Calculated properties

According to RPBE//rev-vdW-DF2, the reaction (CH3)2NNH2* → CH3N(CH2)NH2* + H* on Ru(0001) precovered with 1.9 (EtCp) per nm² (1.59 nm² cell) (remark: any barrier to entering the layer is left out) has an apparent activation energy relative to the gas-phase reactant of 1.37 eV.
According to rev-vdW-DF2, HF* dissociation into F* and H* on C-covered Mo(110) (11.6 C atoms nm⁻²) (surface cell area 1.12 nm²) (remark: this method missed its lab check on clean surfaces' barriers; the layer has a lower arrangement that the search missed; the surface itself rearranges; counts from the reactant's rearranged layer; the search may have missed a lower arrangement of the layer; may include a further rebuilding of the surface; any barrier to entering the layer is left out) has an apparent activation energy relative to the gas-phase reactant of -0.11 eV.
According to r²SCAN+rVV10//rev-vdW-DF2, the reaction AlHI2* → AlHI* + I* on Al/Ir-terminated IrAl(110) (remark: the same calculation in rev-vdW-DF2 missed its lab check; the barrier may be too low, as DFT didn't follow the whole path) has an apparent activation energy relative to the gas-phase reactant of -3.42 eV.
According to rev-vdW-DF2, O-O bond scission in adsorbed O2 to give 2 O* on Rh(111) precovered by 9.9 O nm⁻² (surface cell area 1.01 nm²) (remark: this method missed its lab check on clean surfaces' barriers; the layer rearranges into a higher form than its reference, and a lower one may exist; the search may have missed a lower arrangement of the layer; any barrier to entering the layer is left out) has an apparent activation energy relative to the gas-phase reactant of 0.17 eV.
According to RPBE//rev-vdW-DF2, the reaction SiBr3N(CH3)2* → SiBr2N(CH3)2* + Br* on Si-terminated tetragonal MoSi2(112) has an apparent activation energy relative to the gas-phase reactant of 1.08 eV.
At the r²SCAN+rVV10//rev-vdW-DF2 level, the reaction TiCpCl3* → Ti(cyclo[CCHCHCHCH])Cl3* + H* on Si-terminated C54-TiSi2(111) precovered with 7.3 CH3 per nm² (surface cell area 1.36 nm²) (remark: the same calculation in rev-vdW-DF2 missed its lab check on clean surfaces' barriers; the surface itself rearranges; counts from the reactant's rearranged layer; the top may be too high, as its layer is in a higher form than the reactant's; may include a further rebuilding of the surface) shows an apparent activation energy relative to the gas-phase reactant of 1.76 eV and a TS energy shift, covered minus clean surface, gas-referenced of 1.33 eV.
At the optB88-vdW//rev-vdW-DF2 level, the reaction AlH(CH3)2* → Al(CH3)2* + H* on Al-terminated θ-CuAl2(001) precovered with 21.9 Cu per nm² (1.46 nm² cell) (remark: the same calculation in rev-vdW-DF2 missed its lab check on clean surfaces' barriers; the layer has a lower arrangement that the search missed; the barrier may be too high, as the path starts above the reactants' lowest state; the surface itself rearranges; counts from the reactant's rearranged layer; the layer is metastable; the top lies below the separated reactants or products) shows an apparent activation energy relative to the gas-phase reactant of -1.77 eV and a TS energy shift, covered minus clean surface, gas-referenced of -0.63 eV.
At the RPBE//rev-vdW-DF2 level, the dissociation step *SiH(CH3)3 → *SiH(CH3)2 + *CH3 on the (111) facet of Ir (remark: it probably has a faster way to split) shows an apparent activation energy relative to the gas-phase reactant of 1.71 eV.